Calculated properties

formula & functional & d$_{TS}$(Ti-C), breaking bond [Å] & C–H distance in the transition state, forming bond [Å] & rigid-slab imaginary frequency at the first-order saddle point, given as a positive number [1/cm] & net adsorbate charge at the transition state from Bader analysis [e] & ZPE correction to the forward barrier [eV] \\
\hline
reaction Ti(CH3)2Cp2* + H* → Ti(CH3)Cp2* + CH4* on N/Ti-terminated TiN(100) & rev-vdW-DF2 & 2.75 & 1.54 & 1168 & -0.15 & 0.00 \\